At the HSE06, as a correction to r2SCAN level, the (0001) surface plane of LiBC (P6_3/mmc, No. 194) shows an ionisation energy by HSE06 of 1.19 eV and an electron affinity by HSE06 of -0.43 eV.
At the HSE06, as a correction to r2SCAN+rVV10 level, the (001) surface plane of TlAsSe3 (P2_1, No. 4) shows an ionisation energy by HSE06 of 5.75 eV and an electron affinity by HSE06 at the most stable face of 4.14 eV.
According to HSE06, as a correction to r2SCAN+rVV10, the (100) surface plane of CuCdF4 (I4/mcm, No. 140) has an ionisation energy by HSE06 of 9.77 eV and an electron affinity by HSE06 at the most stable face of 4.62 eV.
At the HSE06, as a correction to r2SCAN+rVV10 level, the (100) surface plane of MoAs2O6 (Fmm2, No. 42) shows an ionisation energy by HSE06 of 7.72 eV and an electron affinity by HSE06 at the most stable face of 4.73 eV.
At the HSE06, as a correction to r2SCAN+rVV10 level, the (001) surface plane of Sr3Ga2O6 (I4/mmm, No. 139) shows an ionisation energy by HSE06 of 5.06 eV and an electron affinity by HSE06 at the most stable face of 2.03 eV.
At the HSE06, as a correction to r2SCAN+rVV10 level, the (100) surface plane of SD-Li2PO2N shows an ionisation energy by HSE06 of 6.03 eV and an electron affinity by HSE06 at the most stable face of -1.63 eV.
At the HSE06, as a correction to r2SCAN+rVV10 level, the (100) surface of SrPdF5 (C2/c) shows an ionisation energy by HSE06 of 8.81 eV and an electron affinity by HSE06 at the most stable face of 5.87 eV.
According to HSE06, as a correction to r2SCAN+rVV10, the (0001) surface plane of MgHfO3 (R-3, No. 148) (against: TiO2) (remark: about 1.5 eV more on a face of like energy) has an ionisation energy by HSE06 of 6.71 eV and an electron affinity by HSE06 of -0.03 eV.
At the HSE06, as a correction to r2SCAN+rVV10 level, the (0001) surface plane of KInCr2O8 (R-3, No. 148) shows an ionisation energy by HSE06 of 7.88 eV and an electron affinity by HSE06 of 3.82 eV.
At the HSE06, as a correction to r2SCAN+rVV10 level, the (100) surface plane of Cu2ZnSiTe2Se2 (C2, No. 5) (remark: about 0.5 eV more on a face of like energy) shows an ionisation energy by HSE06 of 4.95 eV and an electron affinity by HSE06 at the most stable face of 3.55 eV.
At the HSE06, as a correction to r2SCAN+rVV10 level, the (0001) surface plane of 2H-CdI2 (against: CdTe) shows an ionisation energy by HSE06 of 6.90 eV and an electron affinity by HSE06 of 3.61 eV.
According to HSE06, as a correction to r2SCAN+rVV10, the (102) surface plane of YZnAsO (P4/nmm, No. 129) has an ionisation energy by HSE06 of 4.36 eV and an electron affinity by HSE06 of 2.55 eV.